When KRbSSe2Sn (P-1) is calculated with r²SCAN+rVV10, the effective mass of holes at 3° to the a-axis is 1.7 mₑ, the m* of holes at 9° from the normal to (001) is 5.3 mₑ and the hole effective mass at 2° from the normal to the ac plane is 18 mₑ.